Calculated properties

- β-zirconium molybdate: DFT-r2SCAN rms displacement along one axis at 0 K (Zr) 0.033 Å, rms displacement along one axis at 0 K (Mo) 0.035 Å, rms displacement along one axis at 0 K (O) 0.061 Å